Computed values

We ran PBEsol on the (10-10) surface plane of Nb2CuAl3 (space group P6_3/mmc) (thickness t = 13.3 Å) and found that its density of states within about 0.2 eV of the Fermi level is 0.520 states/eV per atom.
When a (001)-oriented film of SrNi2In2 (about 10 Å thick, orientation given in the ordered crystal's axes, with thallium in place of the outermost indium) is calculated with HSE06 (remark: doubtful), the density of states within about 0.2 eV of the Fermi level is 0.494 states/eV per atom.
We ran PBEsol on the (101) surface plane of V2Sn (space group I4/mmm) (thickness t = 15.2 Å) and found that its density of states within about 0.2 eV of the Fermi level is 0.827 states/eV per atom.
We ran r2SCAN on the (001) surface plane of AgCu3In (space group P-1) (thickness t = 12.1 Å) and found that its density of states within about 0.2 eV of the Fermi level is 0.364 states/eV per atom.
We ran PBEsol on Ir5Pt (space group Cmmm) and found that its density of states within about 0.2 eV of the Fermi level is 0.996 states/eV per atom, its shear modulus (Hill average) is 208.3 GPa, its Young's modulus (Hill average) is 525.7 GPa, its Poisson's ratio (Hill average) is 0.262, its longitudinal speed of sound in a polycrystal is 5.355 km/s and its transverse speed of sound in a polycrystal is 3.042 km/s.
When the (10-10) surface plane of Mg3PdAl3Ge2 (space group P-62m) (thickness t = 17.5 Å) is calculated with PBEsol, the density of states within about 0.2 eV of the Fermi level is 0.307 states/eV per atom.
We ran r2SCAN on a (100) film of Mg4Pt2Ga3 (about 14 Å thick (on the ordered crystal's own axes)) and found that its density of states within about 0.2 eV of the Fermi level is 0.252 states/eV per atom.
When the (110) surface plane of Hf5NbRh4 (space group P4/mmm) (thickness t = 7.0 Å) is calculated with HSE06 (remark: doubtful), the density of states within about 0.2 eV of the Fermi level is 0.633 states/eV per atom.